Q: What does DD-RSH-CAM give for interstitial Fe in MgO (Fm-3m)?
A: The distance from the Fe atom to its nearest neighbour, O (charge +3) is 1.81 Å, the distance from the Fe atom to its nearest neighbour, O (charge +2) is 1.81 Å, the distance from the Fe atom to its nearest neighbour, O (charge +1) is 1.78 Å, the distance from the Fe atom to its nearest neighbour, O (charge 0) is 1.79 Å and the distance from the Fe atom to its nearest neighbour, O (charge -1) is 2.00 Å.

Q: What does DFT-HSE06 give for an interstitial Fe atom in cuprite (red copper oxide)?
A: The distance from the Fe atom to its nearest neighbour, O (charge +1) is 1.86 Å.

Task: estimate the DFT-r2SCAN result for a Fe dopant on a Mg site in magnesium aluminium oxide spinel (Fd$\bar{3}$m, #227).
Answer: distance from the Fe atom to its nearest neighbour, O (charge -1) 2.04 Å and displacement of the Fe atom from the lattice site (charge -1) 0.01 Å

Task: estimate the DFT-r2SCAN result for a Fe dopant on a Ge site in hexagonal germanium(IV) oxide.
Answer: distance from the Fe atom to its nearest neighbour, O (charge +2) 1.66 Å, displacement of the Fe atom from the lattice site (charge +2) 0.06 Å, distance from the Fe atom to its nearest neighbour, O (charge +1) 1.71 Å, displacement of the Fe atom from the lattice site (charge +1) 0.01 Å, distance from the Fe atom to its nearest neighbour, O (charge 0) 1.76 Å and displacement of the Fe atom from the lattice site (charge 0) 0.08 Å

Q: What does DFT-HSE06 give for an interstitial Fe atom in sapphire (aluminum(III) oxide)?
A: The distance from the Fe atom to its nearest neighbour, O (charge +4) is 1.84 Å, the distance from the Fe atom to its nearest neighbour, O (charge +3) is 1.88 Å, the distance from the Fe atom to its nearest neighbour, O (charge +2) is 1.94 Å, the distance from the Fe atom to its nearest neighbour, O (charge +1) is 2.05 Å, the distance from the Fe atom to its nearest neighbour, O (charge 0) is 2.11 Å and the distance from the Fe atom to its nearest neighbour, O (charge -2) is 2.11 Å.

Task: estimate the DFT-r2SCAN result for a Fe dopant on an In site in cubic diindium trioxide (8a site, CN = 6 (O), d$_{avg}$ = 2.18 Å) (remark: this charge state isn't settled).
Answer: distance from the Fe atom to its nearest neighbour, O (charge +2) 1.91 Å, displacement of the Fe atom from the lattice site (charge +2) 0.00 Å, distance from the Fe atom to its nearest neighbour, O (charge +1) 1.89 Å, displacement of the Fe atom from the lattice site (charge +1) 0.00 Å, distance from the Fe atom to its nearest neighbour, O (charge 0) 2.07 Å and displacement of the Fe atom from the lattice site (charge 0) 0.00 Å